dimethylaluminum chloride on clean Co(0001), undissociated, 1.19 molecules/nm²
functional: r2SCAN+rVV10
remark: partly dissociated, with a bond stretched by over 18%; at best metastable, as a reacted form is lower in r2SCAN+rVV10
deformation energy of the surface: 0.13 eV
deformation energy of the adsorbate: 3.37 eV
interaction energy of the deformed adsorbate and surface: -5.23 eV
nonlocal dispersion term of the adsorption energy: -0.55 eV

cubic In$_{2}$O$_{3}$, Bi$_{In}$ center, charge state +2, at the In site with 6 O neighbors at 2.18 Å
functional: r²SCAN
remark: such values missed their lab check
initial-state O 1s binding-energy shift from the perfect crystal (mean over 6 atoms 2.1 Å from the defect's centre): 1.53 eV

gas-phase dissociative electron attachment e⁻ + SiH2(SiMe3) → SiH(SiMe3) + H⁻
functional: CCSD(T)//ωB97X-D3(BJ)
remark: not checked against measurements
thermochemical threshold energy at 0 K: 2.39 eV

the 180° domain wall on (10-10) in wurtzite Al0.833Yb0.167N, the zigzag inversion boundary IDB*, one random arrangement of 216 sites
functional: r2SCAN+rVV10
lattice constant a (of a single domain): 3.212 Å
lattice constant c (of a single domain): 5.061 Å

polar orthorhombic (Pca21) HfO$_{2}$ with Sm on 6.25% of the cation sites and compensating vacancies on 1.56% of the O sites, 0 GPa, Hf$_{30}$Sm$_{2}$O$_{63}$ quasirandom supercell, single configuration, single domain, 1-axis on the long axis, 3-axis on the polarization vector as defined from cubic fluorite
functional: LDA
remark: not checked against measurements
elastic constant C44: 90 GPa
elastic constant C55: 88 GPa
elastic constant C66: 125 GPa

electron-induced fragmentation of a free Sc(SH) molecule into a singly charged scandium cation, neutral SH and 2 outgoing electrons
functional: CCSD(T)//ωB97X-D3(BJ)
remark: not checked against measurements; a ground state's spin is unsure
thermochemical threshold energy at 0 K: 9.74 eV

*Rh(CH$_{2}$CHCH$_{2}$)(CO)$_{2}$ + *H → *Rh(CO)$_{2}$ + *CH$_{3}$CHCH$_{2}$ on the mixed Al/Rh-terminated RhAl(110) surface
functional: optB88-vdW//rev-vdW-DF2
remark: the same calculation in rev-vdW-DF2 missed its lab check; the saddle is only one stage's, and another may be higher; DFT didn't follow the whole path
activation barrier from the separately adsorbed reactants: 0.78 eV

gas-phase reaction GeMe3(StBu) → GeMe3(SH) + Me2C=CH2
functional: ωB97M(2)//PBE0-D3(BJ)
remark: not checked against measurements
activation enthalpy at 298 K (one step): 246.8 kJ/mol

elementary step cyclo[CH$_{2}$CH$_{2}$CH$_{2}$CH$_{2}$CH$_{2}$CH$_{2}$CH$_{2}$CH$_{2}$]* → cyclo[CH$_{2}$CH$_{2}$CH$_{2}$CH$_{2}$CH$_{2}$CH$_{2}$CH$_{2}$CH]* + H* on the Ru(0001) surface
functional: optB88-vdW//rev-vdW-DF2
remark: not checked against measurements
reaction energy (each species adsorbed separately): 0.02 eV

a single Ru adatom on Cu(111) with a quarter monolayer of I
functional: r2SCAN+rVV10
remark: functionals disagree on its spin; the added element's arrangement is assumed
distance to the nearest Cu atom (at the easiest hop's saddle): 2.44 Å
height above the clean surface's outermost atom (at the easiest hop's saddle): -0.19 Å
Bader charge (at the easiest hop's saddle): 0.29 e
magnitude of its Hirshfeld spin moment (at the easiest hop's saddle): 2.21 μB

reaction ScCl$_{2}$Br(g) → ScCl$_{2}$(g) + Br(g)
functional: B2GP-PLYP-D3(BJ)//ωB97X-D3(BJ)
remark: not checked against measurements
bond dissociation energy at 0 K: 4.67 eV

amorphous InGaZnO4 of low density (5.24 g/cm³), O atom (neighbours Zn at 1.81 Å (which has 3 O), Ga at 1.83 Å (4 O), In at 2.10 Å (4 O); 3.99 Å from the defect) at an O vacancy holding one H (charge +1; as H on metal; the missing O was bonded to 2 In and 1 Ga; nearest metals In at 2.0 Å, Ga at 2.0 Å, In at 2.1 Å, Ga at 3.0 Å and In at 3.5 Å)
functional: HSE06 ΔSCF on r2SCAN geometries
remark: not checked against measurements; a learned potential made the glass; without the cell's charged background, about 0.2 eV higher per unit of positive charge
core-level O 1s binding-energy shift (relative to its element's mean in the defect-free film): 0.79 eV

clean (110)-oriented RuAl surface, Cl atom (bonded to Al and 2 Ru of the surface) of reacted HCl (split into Cl (on Al and Ru) and H (on Ru)), areal coverage of 1.00 per square nanometer
functional: PBEsol ΔSCF on r2SCAN+rVV10 geometries
remark: its lab check passed, but had no case like this; other products may be lower
core-level Cl 2p3/2 binding energy (from the Fermi level, calibrated to one measured line): 198.90 eV

zinc blende AlN with La on 8.33% of the cation sites, stress-free, one quasi-random Al44La4N48 cell
functional: LDA
remark: not checked against measurements
energy relative to the wurtzite phase: 51.2 meV per formula unit

BF3 adsorbed on Rh(111)
functional: rev-vdW-DF2
remark: this method missed its lab check
adsorption energy (negative if bound): -0.21 eV
formation energy (against HF(g), BH3(g) and H2(g)): -4.36 eV

the reaction C2H4* → CH2CH* + H* on W(110)
functional: rev-vdW-DF2
C-H distance in the transition state (breaking bond): 1.65 Å
magnitude of the transition state's imaginary frequency (rigid slab): 817 cm-1
net Bader charge on the adsorbate in the transition state: -1.07 e
zero-point correction to the forward barrier: -0.13 eV

an isolated pair of neutral Ar and Br atoms, lowest electronic state found, head-on collision, by centre-of-mass energy
functional: scalar-relativistic r2SCAN
remark: not checked against measurements
distance of closest approach (at 1000 eV): 0.532 Å
distance of closest approach (at 3000 eV): 0.3578 Å

the reaction BI3* → BI2* + I* on Mo(110) precovered with 23.2 B per nm², 1.12 nm² cell
functional: optB88-vdW//rev-vdW-DF2
remark: the same calculation in rev-vdW-DF2 missed its lab check on clean surfaces' barriers; an adsorbed state may be short-lived
activation barrier from the adsorbed reactant: 0.05 eV

free pair of neutral aluminum and ruthenium atoms, lowest state found, head-on (180° c.m. scattering), c.m. energies
functional: scalar-relativistic MP2
remark: not checked against measurements
distance of closest approach (at 1 eV): 1.656 Å
distance of closest approach (at 3 eV): 1.590 Å
distance of closest approach (at 10 eV): 1.439 Å
distance of closest approach (at 30 eV): 1.238 Å
distance of closest approach (at 100 eV): 0.987 Å
distance of closest approach (at 1000 eV): 0.515 Å

H-containing amorphous SiBCN (8 at.% H, simulated as Si$_{28}$B$_{24}$N$_{54}$C$_{8}$H$_{10}$), reaction Si-C + HBr → Si-Br + H-C of one molecule with one Si-C bond, scission of a representative 1.96 Å bond, with 3 N and 1 C around the attacked silicon and 1 B and 3 Si around the leaving carbon, whose other bonds lie 80°, 108° and 134° from it
functional: rev-vdW-DF2 on r2SCAN+rVV10 geometries
remark: the same calculation in r2SCAN+rVV10 missed its lab check on reaction energies; the glass is a bond-switching model; other bonds change too; this glass's gap and easiest reactions may be those of defects; the molecule splits at another bond first
reaction energy (from the free gas and the empty glass, negative if favourable): -1.65 eV

InP, S$_{P}$–C$_{P}$ pair, charge 0, Cs symmetry, local vibrational mode: the 2nd highest of 3
functional: PBEsol at r2SCAN's lattice
harmonic wavenumber (64-site cell, one k-point): 515 cm-1

gaseous SiH3(NEt2), name: (diethylamino)silane
functional: ωB97M-V without VV10//ωB97X-D3(BJ)
dipole moment: 1.21 D

wurtzite GaN, (0001) film at +1% biaxial strain
functional: r2SCAN+rVV10
remark: not checked against measurements
electromechanical coupling kt²: 2.2 %

the aqueous conversion of [Ca(OH)2(H2O)6] (distorted dodecahedral, singlet) to [Ca(OH)2(H2O)5] (capped trigonal prismatic, singlet), balanced by liquid water
functional: ωB97M-V/SMD//B3LYP-D4 with no outer waters
remark: not checked against measurements
standard Gibbs energy change at 25 °C: -1.9 kJ/mol

shorted parallel-plate capacitor made of (0001)-oriented WZ Al$_{0.67}$Sc$_{0.33}$N and (111)-oriented, nitrogen-terminated ZrN electrodes, idealized single-domain stack with sharp interfaces, film of 8 cation planes with minority cations ordered in zigzag chains, its in-plane lattice imposed on ZrN (NaCl prototype)
functional: TASK on r2SCAN+rVV10 geometries
remark: the same calculation in r2SCAN+rVV10 missed its lab check; an electrode reconstructed; includes any change in the interface's bonding
change in the electron barrier on polarization switching (pointing away from the electrode minus toward it): 0.86 eV

WC (space group P$\bar{6}$m2), V_C–H complex, H coordinated by 6 W and 8 C
functional: r²SCAN
vibrational energy ħω of H in the fixed host (lowest of three modes): 57 meV
vibrational energy ħω of H in the fixed host (middle of three modes): 81 meV
vibrational energy ħω of H in the fixed host (highest of three modes): 81 meV

beta-Si$_{3}$N$_{4}$, Pb$_{Si}$ center, total magnetization (μB): 0 for q = 0, 1 for q = -1
functional: HSE06
remark: one charge is never the lowest (negative U); such values missed their lab check
emission width at 0 K (electron capture at charge 0): 0.57 eV
emission width at 0 K (hole capture at charge -1): 0.59 eV

ClF$_{3}$ on OH-terminated hexagonal La$_{2}$O$_{3}$(0001) with 10.0 OH per square nanometre, undissociated, 0.83 molecules/nm²
functional: r2SCAN+rVV10
remark: not checked against measurements; one of several forms of this termination; the surface is metastable, as it has a lower form; at best metastable, as a reacted form is lower in r2SCAN+rVV10
adsorption energy (negative if bound): -2.09 eV

HfO2, recoiling O atom, monoclinic baddeleyite structure, axes a < b < c, β = 99°, bonded to 4 Hf, 192-atom cell at 0 K, kicked along [0.17 -1 0.28], 30° from pointing at a bonded neighbour, on a line that passes 1.1 Å from the Hf atom 1.9 Å ahead, one trajectory after a recoil of 35.7 eV
functional: PBEsol on r2SCAN geometries
remark: not checked against measurements
potential energy over the perfect crystal's (at the trajectory's highest frame): 22.91 eV

gaseous Cr(CO)6, name: hexacarbonylchromium
functional: ωB97M-V//ωB97X-D3(BJ)
remark: far from the other functionals; the double hybrid and the other functionals disagree; may be wrong, to judge by measurements
adiabatic ionization energy: 7.75 eV

P substituting for Al at the Σ5 (310)[001] symmetric tilt grain boundary in CsCl-type NiAl, 1.29 solute atoms per nm²
functional: PBEsol
remark: not checked against measurements
segregation energy from the same sort of site in bulk NiAl (negative if bound) (most stable site): -0.72 eV

the aqueous reaction H3PO4 + Ti(OH)3(NH2) → NH3 + Ti(OH)3(OP(O)(OH)2), undissociated molecules at 1 mol/L in pure water, no explicit solvent
functional: r2SCAN-D4/SMD//B3LYP-D4
remark: checked against only a few measurements
Gibbs energy of reaction at 25 °C: -29.9 kJ/mol